DFT-r2SCAN run on tetragonal Sc₄In₂O (I4/mmm) finished: bulk modulus B = 83 GPa
r²SCAN+rVV10 run on tetragonal ScVSi (P4/nmm), (0 0 1) surface plane finished: γ_surf = 1.31 J/m2
r²SCAN+rVV10 run on Cu2HgSnTe2S2 (Fmm2), (112) surface finished: γ_surf = 0.46 J/m2
DFT-r2SCAN run on orthorhombic Zr₄N (Cmce) finished: magnetic moment = 0.00 Bohr magnetons per atom
DFT-PBEsol run on orthorhombic ordered W₀.₅Mo₀.₅ (Cmmm), (0 1 0) surface plane finished: vacuum work function = 4.76 eV
DFT-r2SCAN run on hexagonal Hf₂ZnN (P6₃/mmc), (101̄0) surface plane finished: γ_surf = 1.66 J/m2
DFT-HSE06 run on tetragonal ordered CdTe₀.₂₅Se₀.₇₅ (I4̄2m) finished: calculated lowest direct bandgap = 1.47 eV
r²SCAN+rVV10 run on tetragonal AgBiOSe (P4/nmm) finished: heat of formation = -0.75 eV per atom
DFT-HSE06 run on hexagonal La₃CuGeSe₇ (P6₃) finished: calculated lowest direct bandgap = 2.22 eV, calculated band gap including spin-orbit coupling = 2.02 eV; vs measured: band gap = 2.0 eV (hexagonal, approximate value)
DFT-r2SCAN run on D019 MoRh₃, (202̄1) surface plane finished: vacuum work function = 4.89 eV
DFT-r2SCAN run on orthorhombic LaAu₃Zn₂ (Cmcm) finished: mass density = 11.77 g/cm^3, decomposition energy ΔEd (compound minus competing phases) = 33 meV/atom, cohesive energy of the solid = 3.44 eV per atom, density of states at the Fermi level = 0.37 per eV per atom
r²SCAN+rVV10 run on trigonal Pt₂Bi₃Se (P3̄m1) finished: mass density = 11.98 g/cm^3, decomposition energy ΔEd (compound minus competing phases) = 47 meV/atom, cohesive energy of the solid = 4.05 eV per atom, density of states at the Fermi level = 0.38 per eV per atom
r²SCAN+rVV10 run on orthorhombic Ca₂Ir₂Ga (Immm) finished: heat of formation = -0.60 eV per atom
DFT-r2SCAN run on trigonal Ru₃₆O (P3̄m1), spin-paired calculation finished: heat of formation = 0.05 eV per atom
DFT-r2SCAN run on tetragonal ordered Mg₀.₂₅Zn₀.₇₅Te (I4̄2m) finished: G-modulus = 21 GPa, modulus of elasticity = 55 GPa
DFT-r2SCAN run on rhombohedral ScInF₆ (R3̄) finished: magnetic moment = 0.00 Bohr magnetons per atom
DFT-r2SCAN run on Rb2MoO4 (Pnma), (001) surface (remark: perhaps lowered by a distortion) finished: γ_surf = 0.29 J/m2
r²SCAN, Reuss's bound at 300 K run on Sc3MgRu2 (P4/mmm) finished: r2SCAN Reuss-averaged bulk modulus at 300 K = 75.6 GPa
DFT-r2SCAN run on Y2Ni2Cu15 (C2/m), interstitial H finished: H–host binding energy for a single guest atom = 0.11 eV, effective volume of one added hydrogen atom = 2.0 Å^3, change in total magnetic moment of the cell on adding one H atom = 0.00 μ_B
DFT-r2SCAN run on cubic RuRh₃ (Pm3̄m), dilute-limit Pd incorporation finished: Ru-site substitutional solution enthalpy of Pd = -0.27 eV, ΔH_sol(Pd on Ru site) at saturation = -0.27 eV, volume change per Pd atom substituting for Ru = 1.4 Å^3
DFT-r2SCAN run on monoclinic Hf₂CuGa₃ (Cm), (1 1 2̄) surface plane finished: γ_surf = 1.68 J/m2
DFT-r2SCAN run on monoclinic Ti₈C₃N₄ (C2/m) finished: mass density = 5.08 g/cm^3, decomposition energy ΔEd (compound minus competing phases) = 26 meV/atom, cohesive energy of the solid = 6.80 eV per atom, density of states at the Fermi level = 0.26 per eV per atom
r²SCAN+rVV10 run on rhombohedral CuBi₃ (R3̄m) finished: magnetic moment = 0.00 Bohr magnetons per atom
DFT-r2SCAN run on Ta2NbOs (Fm-3m) finished: G-modulus = 109 GPa, modulus of elasticity = 286 GPa